Within r2SCAN+rVV10, the etch step (*Si)2Si(OH)2 + H2O(g) → (*Si)Si(OH)3 + *SiH (H2O breaking the Si-Si back bond; once the site has reacted with 1 H2O) on Si(111), with one H on each top Si atom (1.15 nm² cell) (remark: not checked against measurements) is found to have an adsorption energy before reaction (negative if bound) of -0.48 eV, a reaction energy (from the separated reactants to the product) of -0.74 eV and a reaction energy (from the separated reactants to the product, at the best site found) of -0.80 eV.
Within r2SCAN with HSE06 band edges, a Sb_Ti center in anatase (titania) (in the growth that favours it most, with chemical potentials relative to the elements of -0.57 eV for Sb and -6.08 eV for Ti) (remark: not checked against measurements) is found to have a formation energy with Fermi level at valence band top (charge +1) of -2.67 eV and a formation energy with Fermi level in mid gap of -0.85 eV.
a freestanding Hf₀.₅Zr₀.₅O₂ membrane with (001) faces and 2 cation layers, derived from the antipolar orthorhombic Pbca polymorph (indexed on a 10.0 × 5.2 × 5.1 Å cell, Hf and Zr in alternate planes, bare) was studied in one-shot HSE06 on r2SCAN+rVV10 orbitals and geometries (remark: not checked against measurements; the film left that phase as it relaxed, and what it became depends on the search; the k-mesh can miss a band edge), where its ionisation energy (face with the higher vacuum level) equals 8.54 eV, its ionisation energy (face with the lower vacuum level) equals 7.89 eV, its electron affinity (face with the higher vacuum level) equals 3.11 eV, its electron affinity (face with the lower vacuum level) equals 2.46 eV and its calculated band gap (counting any surface states) equals 5.44 eV.
Within optB88-vdW//r2SCAN+rVV10, the reaction MoO2Cl2 → MoO2Cl* + Cl* at a full inhibitor layer of butanoic acid (bound by nPrCOOH → C4H7O* + O* + ½ H2; 3.9 per nm²), less one molecule per cell, on Mo(110) (clean surface) (1.54 nm² cell) (remark: not checked against measurements) is found to have a reaction energy (from the separated reactants to the adsorbed products) of -2.14 eV.
Within r2SCAN, decohesion between adjacent (100) planes in tetragonal molybdenum disilicide (MoSi₂) (I4/mmm) (C11b structure, cut between atomic planes 1.60 Å apart, with Mo and Si outermost on both sides) is found to have a traction (at a rigid opening of 0.15 Å) of 20.8 GPa, a traction (at a rigid opening of 0.3 Å) of 33.6 GPa, a traction (at a rigid opening of 0.45 Å) of 40.5 GPa, a traction (at a rigid opening of 0.6 Å) of 42.8 GPa, a traction (at a rigid opening of 0.8 Å) of 40.6 GPa and a traction (at a rigid opening of 1.05 Å) of 32.3 GPa.
the gas-phase reaction BeEt2 → BeHEt + C2H4 was studied in transition-state theory on ωB97M(2)//PBE0-D3(BJ) (remark: not checked against measurements), where its log10 of the high-pressure rate constant in s⁻¹ (200 °C) equals -3.3, its log10 of the high-pressure rate constant in s⁻¹ (300 °C) equals -0.5 and its log10 of the high-pressure rate constant in s⁻¹ (400 °C) equals 1.5.
Within ωB97M-V//ωB97X-D3(BJ), gaseous tBuCl (name: tert-butyl chloride) is found to have a vertical ionization energy of 10.64 eV.
Within PBEsol, Ruddlesden-Popper-type Ca₃Zr₂O₇ ((001) film at -2% biaxial strain, space group Cmc21, the ideal Ruddlesden-Popper cell's axes a ≤ b) (remark: the same calculation in r2SCAN+rVV10 missed its lab check; r2SCAN+rVV10 missed a lab check of how strain shifts anatase's soft mode) is found to have a soft-mode frequency along a of 90 cm-1, a soft-mode frequency along b of 90 cm-1, a soft-mode frequency along c of 79 cm-1, a soft-mode share of the ionic permittivity along a of 0.19, a soft-mode share of the ionic permittivity along b of 0.19 and a soft-mode share of the ionic permittivity along c of 0.44.
Within r2SCAN, (111) cleavage through a layer of interstitial O in cubic copper (Cu) (Fm3̄m) (4.52 O per nm² or 1 per 4 primitive cells of the plane, neutral cell, cut between atomic planes 2.06 Å apart) (remark: not checked against measurements) is found to have a change in the rigid work of separation per O atom (from the pure crystal's) of -1.39 eV, a peak traction (in rigid separation) of 15.6 GPa and a relative change in the peak traction (from the pure crystal's) of -29.8 %.
Within r2SCAN+rVV10, Sc-doped polar orthorhombic (Pca2_1) HfO₂ with Sc on 6.25% of cation sites, compensating vacancies on 1.56% and uncompensated vacancies on 1.56% of the O sites (stress-free, one quasi-random Hf30Sc2O62 cell) is found to have a mean Born effective charge of Sc of 3.97 e, a mean Born effective charge of Hf of 5.13 e and a mean Born effective charge of O of -2.61 e.
N occupying the oxygen site in amorphous 2:1:3 In-Ga-Zn oxide (at an O site originally bonded to Ga at 1.78 Å, Zn at 1.88 Å, Zn at 1.97 Å) was studied in HSE06 (relaxed in HSE06) (remark: a learned potential made the glass; not checked against measurements, and a related check on crystals missed; one site in one model), where its effective correlation energy U equals 0.31 eV.
A K_Cu center in cuprite copper(I) oxide was studied in DD-RSH-CAM, where its only stable charge equals 0.00 e.
Within r2SCAN+rVV10, wurtzite-type Al₀.₇₅Sc₀.₂₅N doped with silicon on 4.17% of the cation sites and carbon on 4.17% of the anion sites (stress-free, one quasi-random Al34Sc12Si2C2N46 cell) is found to have an effective coordination number of Al of 4.0, a mean bond length of Al of 1.905 Å, an effective coordination number of Sc of 4.0, a mean bond length of Sc of 2.075 Å, an effective coordination number of Si of 4.0 and a mean bond length of Si of 1.816 Å.
Mo(N(CH3)2)4 adsorbed on Mo/N-terminated β-Mo2N(001) was studied in r2SCAN+rVV10//rev-vdW-DF2 (remark: the same calculation in rev-vdW-DF2 missed its lab check; may include the slab's own magnetism), where its adsorption energy (negative if bound) equals -4.87 eV and its formation energy (against Mo(s), CH4(g), NH3(g) and H2(g)) equals 5.37 eV.
Within r2SCAN, an O vacancy with 2 Al in place of Zr and Hf beside it near the interface of orthorhombic Hf0.5Zr0.5O2(100) on amorphous SiO2 (0.7 Å into the orthorhombic Hf0.5Zr0.5O2 from interface 1) (remark: one site in one model; one charge is only metastable; the same calculation in HSE06 missed its lab check) is found to have a transition level above valence band of orthorhombic Hf0.5Zr0.5O2 (0/-1) of 5.08 eV.
An Agᵢ center in low quartz (silicon dioxide) (net spin 0 μB at charge +1 and 1 μB at charge 0) was studied in HSE06 (remark: one charge is never the lowest (negative U); one vibration describes it poorly; from an extrapolated curve; such values missed their lab check), where its Huang Rhys factor (charge 0, from the geometry of charge +1) equals 78.